Ba8HfTi7O24 [I4mm], (110) slab, terminated by half a layer of O, with Ba4Ti4O4 beneath and, on the other side, terminated by half a layer of O, with Ba4HfTi3O4 beneath / r²SCAN / mean surface energy: 1.29 J/m² / filled surface states above valence top: 0.21 eV / mean tensile surface stress averaged over directions: -0.2 N/m
Y3Ni4B4C3 [I4/mmm], (101) slab, Y-terminated, with Ni, B, C and Y beneath and, on the other side, Ni-terminated, with B, C and Y beneath / r²SCAN / mean surface energy: 2.38 J/m² / mean tensile surface stress averaged over directions: 0.8 N/m
beta-Mn3Al9Si, (0001) slab, Si-terminated, with 3 Al beneath and, on the other side, terminated by 3 Al, with Mn3Al3 beneath / r²SCAN / mean surface energy: 1.50 J/m² / mean tensile surface stress averaged over directions: 0.8 N/m
Cu3Si [I4/mmm], (001) slab, terminated by 2 Cu, with CuSi beneath and, on the other side, CuSi-terminated, with 2 Cu beneath / r²SCAN / mean surface energy: 1.65 J/m² / mean tensile surface stress averaged over directions: 1.1 N/m
spinel Yb2MgS4, (100) slab, terminated by half a layer of Mg, with Yb2S4 beneath / r²SCAN / mean surface energy: 0.60 J/m² / mean tensile surface stress averaged over directions: 1.1 N/m
Sc5O7 [C2/m], (001) slab, O-terminated, with Sc beneath / r²SCAN / mean surface energy: 1.29 J/m² / mean tensile surface stress averaged over directions: -2.9 N/m
TmMnGe [P-62m], (10-10) surface, ending in Mn over TmMnGe and, on the other side, ending in Ge over Tm / r²SCAN / mean surface energy: 1.51 J/m² / mean tensile surface stress averaged over directions: 0.8 N/m
spinel Co3S4, (311) slab, terminated by 2 S (out of 3 S), with S beneath and, on the other side, terminated by S (out of 3 S), with Co, 3 S and S beneath / r²SCAN / mean surface energy: 1.12 J/m² / mean tensile surface stress averaged over directions: 0.7 N/m